crystal	symmetry	functional	result
Bi2Ca6NS	#225	r2SCAN+rVV10	number of 6s electrons per bismuth atom in filled states 1.8; occupied Bi 6s band centre relative to EF -11.74 eV; number of 6p electrons per bismuth atom in filled states 4.8; occupied Bi 6p band centre relative to EF -3.25 eV; number of 2p electrons per nitrogen atom in filled states 4.9; occupied N 2p band centre relative to EF -3.90 eV
Al3Ba4Si5	#187	r²SCAN	wavelength of the reflectance dip 690 nm; R at the reflectance dip 30 %
Mg2MnNbO6	P1	HSE	calculated minimum vertical gap between the valence and conduction bands 2.89 eV
Pb2NaSbBr8	#10	r2SCAN shifted to the HSE06 gap with spin–orbit coupling	b-axis refractive index at 589 nm 2.45; principal refractive index at 589 nm (16° from a) 2.55; n (λ = 589 nm, E at 17° to c) 2.56
CuScW2O8	P-1	r²SCAN	K/μ 1.96; compressional wave velocity 5.25 km s⁻¹; transverse sound velocity 2.90 km s⁻¹; Debye sound velocity vD 3.23 km s⁻¹; TD 421 K; κ_min 1.2 W/(m K)
Pd6SnTe	P4/mmm	r²SCAN	plasma frequency 3.75 eV; vF,rms 3.76 ×10⁵ m/s; ρλ 14.4 ×10⁻¹⁶ Ω m²; lowest Drude plasma frequency 3.25 eV; ħω_p (max) 3.98 eV; product of resistivity and electron mean free path along the most favourable axis 12.6 ×10⁻¹⁶ Ω m²
AgCeNaSe3	#11	r2SCAN+rVV10	energy separation ΔE to the next valence band 0.39 eV
LiSeH·H2O	#12	r2SCAN+rVV10	hole effective mass at 24° from the normal to the ab plane 0.88 m0; mh* at 3° from [10−1] 1.5 m0; hole eff. mass (b direction) 3.9 m0
SbPSe3	#62	r2SCAN+rVV10	me* 0.17 m0
C12H14N4S2	#2	r2SCAN+rVV10	calculated Eg 2.96 eV
In4PdMg5	#123	r²SCAN	heat of formation -0.26 eV per atom
Zn2Eu2As3	#12	r²SCAN	L* value 66; a* (CIELAB colour) 0.00; color parameter b* -5; CIE 1976 a,b chroma 5
C8H6ClI	P1	r2SCAN+rVV10	heat of formation 0.03 eV per atom
Ga3Zr4Ge	#25	r²SCAN	heat of formation -0.79 eV per atom
Sr2CoTaO6	Fm-3m	HSE	calculated minimum vertical gap between the valence and conduction bands 3.97 eV; calculated SOC-corrected band gap 3.93 eV
FeCd2GeO4	#1	r2SCAN+U	mh* at 19° from [1−11] 1.2 m0; mh* at 5° from [1−1−1] 2.1 m0; mh* at 18° from [110] 7.1 m0
Ba6PdAg	P-31c	r²SCAN	magnetization M 0.04 μ_B/atom
Ti5Mn7	P-3m1	r²SCAN	magnetization M 0.63 μ_B/atom
RhNa2KF6	#14	r²SCAN	calculated Eg 2.80 eV
AlKRb2As2	#72	r2SCAN+rVV10 shifted to the HSE06 gap	long-wavelength limit of the optical refractive index n∞ 2.48; optical dielectric constant 6.15; refractive index at 589 nm 2.94; zero-frequency electronic birefringence Δn(0) 0.064; Δn at 589 nm 0.093; direct absorption edge (α = 1 μm⁻¹) 1.80 eV
La6Rh2IrPt	R3	r²SCAN	Fermi-level density of states g(EF) in the presence of SOC 0.67 per eV per atom; atomisation energy per atom including spin-orbit effects 5.27 eV per atom
MoScMg2O6	#1	r2SCAN+U	stiffness coefficient c11 300 GPa; stiffness coefficient c12 131 GPa; stiffness coefficient c13 103 GPa; stiffness coefficient c22 283 GPa; stiffness coefficient c23 107 GPa; stiffness coefficient c33 267 GPa
Al3NiTi3Si2	#189	r²SCAN	magnitude of the Ni quadrupole coupling constant 6.64 MHz; maximum nickel nuclear quadrupole resonance (NQR) frequency 3.32 MHz; Al-site Vzz -1.03 ×10²¹ V/m²; EFG asymmetry parameter η at the Al site 0.20; magnitude of the Al quadrupole coupling constant 3.66 MHz; maximum aluminum nuclear quadrupole resonance (NQR) frequency 1.09 MHz
Ag(NH3)CN	#57	r2SCAN+rVV10 shifted to the HSE06 gap	long-wavelength limit of the optical refractive index n∞ 1.92; optical dielectric constant 3.70; refractive index at 589 nm 2.01; zero-frequency electronic birefringence Δn(0) 0.091; Δn at 589 nm 0.096; reciprocal dispersive power 14